Crystal  Space group  Case  Theory  Result  expt.
V₂La₃N₆  #139  -  r2SCAN meta-GGA  formation energy per atom -1.53 eV per atom  -
Li2ZnSnS4  Pc  -  r2SCAN meta-GGA  net magnetic moment μ 0.00 μB/atom  -
Bi2SiO5  Cmc21  -  a learned potential, harmonic, on a structure that the potential relaxed and DFT didn't  minimum optical mode frequency at Γ from a machine-learning force field (MLFF, imaginary modes negative) 51 cm^-1; MLIP highest zone-center phonon frequency without the non-analytical correction 1060 cm^-1; lowest phonon frequency at cell-doubling wavevectors from a machine-learning potential (negative if imaginary) 22 cm^-1; largest imaginary phonon frequency from a machine-learning potential (given as negative, 0 if none) 0 cm^-1; maximum phonon frequency (machine-learning potential) 1094 cm^-1; average phonon frequency from a machine-learning interatomic potential 372 cm^-1  -
(100)-oriented cubic zinc hexafluorozirconate surface  -  -  r2SCAN meta-GGA  surface energy per unit area 0.35 J m⁻²  -
(101̄1)-oriented PbZr₂C MAX phase surface  -  -  r2SCAN meta-GGA  surface energy per unit area 1.63 J m⁻²  -
Ni₃Sc  #221  -  r2SCAN meta-GGA  net magnetic moment μ 0.15 μB/atom  -
SrZr(BO3)2  R-3  (01-12) surface  r2SCAN meta-GGA  surface energy per unit area 0.72 J m⁻²  -
β-V₃S  -  -  r2SCAN meta-GGA  formation energy per atom -0.63 eV per atom  -
(111)-oriented antifluorite magnesium silicide surface  -  -  r2SCAN meta-GGA  surface energy per unit area 0.67 J m⁻²  -
BaBF₅  #31  -  r2SCAN meta-GGA  density 4.25 g cm⁻³; energy relative to competing phases -5 meV atom⁻¹; atomization energy per atom 5.46 eV per atom  -
TiMnH4  P4/mmm  -  r2SCAN meta-GGA  relative volume increase over the lattice with all hydrogen extracted 48.7 %; average hydrogen binding energy 0.37 eV; energy above competing phases after complete H removal -21 meV atom⁻¹; absolute value of the relative volume change upon uptake of its hydrogen 48.66 %  -
Ag₃LiO₂  #72  -  r2SCAN meta-GGA  shear elastic modulus 21 GPa; Young's modulus 59 GPa  -
LiC3O3N3H3Cl  R3m  -  r2SCAN meta-GGA  net magnetic moment μ 0.00 μB/atom  -
GaCo₃Mn₂  #65  -  r2SCAN meta-GGA  bulk elastic modulus 165 GPa  -
(101̄7)-oriented Th₂CN surface  #166  -  r2SCAN meta-GGA  work function Φ 2.23 eV  -
V₁₀BaO₁₅  #64  -  r²SCAN+U  shear elastic modulus 91.2 GPa; Young's modulus 233 GPa  -
Fe9Co7  Pm-3m  -  r2SCAN meta-GGA  formation energy per atom -0.20 eV per atom  -
CdCuAgSiTe₄  #82  -  derived from the RPA on the volume (on r²SCAN's orbitals)  ρ_RPA 5.81 g cm⁻³  -
A15 Mo3Si  Pm-3n  -  r2SCAN meta-GGA  shear elastic modulus 140 GPa; Young's modulus 357 GPa  Young's modulus 304.11 GPa
NH₄FePO₄·H₂O  #7  -  r²SCAN+U+rVV10  volume 8.4 Å3/atom  -
GaTcSc  #74  -  r2SCAN meta-GGA  volume 16.7 Å3/atom  -
Sn₃Ge  #115  -  r2SCAN meta-GGA  shear elastic modulus 29 GPa; Young's modulus 73 GPa  -
Ti₆BAs₂  #189  -  derived from r²SCAN and from the RPA on formation and cohesion (on r²SCAN's orbitals)  formation energy difference (RPA − DFT) 0.054 eV per atom  -
V₂TiO₄  #227  -  HSE06 hybrid DFT  max. atomic moment 2.15 μB; μ0M 0.00 T; energy by which FM order is favored over the best competing order -156 meV per magnetic atom  -